Formula & Symmetry & Case & lab value & Functional & Remark & Result \\
\hline
CoPtNiSi6 & P3m1 & neutral Ni vacancy, 36-atom cell, from the pure elements & - & r²SCAN & - & E_f 3.00 eV \\
AlSb & P42/mnm & (101) surface, 11.3 Å film & AlSb (zincblende, F-43m): electron affinity = 3.65 eV & HISS+SOC & - & conduction band minimum below the vacuum level 3.92 eV \\
monoclinic ordered Cd0.5Hg0.25Zn0.25Te & #6 & neutral Hg on the Te site (Hg_{Te}) (next to 1 Cd, 1 Hg and 2 Zn), vs. pure elements, 32 atoms/cell & - & PBEsol & - & E_f 2.05 eV \\
hexagonal TaMoSi (10-10) & #189 & d_slab = 6.0 Å & - & r2SCAN+SOC & doubtful: it includes the strain energy of another functional's geometry & surface energy 2.90 J m-2 \\
monoclinic ZnBi2O4 (010) & #12 & d_slab = 8.5 Å & - & HSE12s+SOC & - & ionization potential (IP) 6.01 eV \\
rhombohedral Mg4Pt2PdAu (10-10) & #166 & d_slab = 5.2 Å & - & PBEsol & - & N(E) within ~0.2 eV of EF 0.340 states/eV per atom \\
rhombohedral Pb2AsI & #160 & neutral As on the Pb site (As_{Pb}) (3-fold site), vs. pure elements, 28 atoms/cell & - & HSE06 & doubtful: it includes the strain energy of another functional's geometry & E_f 1.44 eV \\
monoclinic Ta3TiCu6Ga2 & #8 & - & - & PBEsol & doubtful: it relaxed to a cell whose proportions differ from the given one's by over 8% & average volume per atom 14.0 Å3/atom \\
tetragonal MnFeCoPd (110) & #99 & d_slab = 7.7 Å & - & BLYP & doubtful: it includes the strain energy of another functional's geometry & surface energy 1.26 J m-2 \\
ε-FeSi & - & substitutional Ti on the Fe site (Ti_{Fe}), dopant: Ti, 12.5% & - & r²SCAN & - & calculated E_LUMO − E_HOMO 0.038 eV \\
orthorhombic Ce2U2B3C5 & #25 & - & - & SevenNet-0 (machine-learned potential) & - & E_form -0.42 eV atom⁻¹ \\
hexagonal ZrPtGa & #194 & neutral missing Ga atom (v_{Ga}), 36-atom host supercell & - & HISS & - & N(E) within ~0.4 eV of EF 0.520 states/eV per atom \\